crystal & system & theory & remark & ΔΦ [eV] \\
\hline
pristine (111) facet of Cu & ordered monolayer of the sulfonic acid C4H10O3S (R-SO3H → RSO3* + ½ H2, R = butyl), 4.55 molecules/nm², 1 per cell & rev-vdW-DF2 & this kind of calculation missed its lab check; such changes were mostly too negative & -0.17 \\